slab of Pca2_1 Hf0.5Zr0.5O2(001) in contact on both sides with the (001) surface of short-circuited nickel electrodes, 10 cation planes thick, ordered alloy, fcc Ni strained to fit the film, abrupt single-domain model, polarization counted from cubic fluorite by PBEsol with a finer k-mesh on r²SCAN+rVV10 geometries (remark: the same calculation in HSE06 missed its lab check) => electron Schottky barrier height with polarization pointing away from the interface 1.72 eV, electron barrier Φe at the interface with positive bound polarization charge 2.17 eV, Schottky barrier for holes ΦBp (P away from the contact) 2.32 eV, hole barrier Φh at the interface with positive bound polarization charge 1.86 eV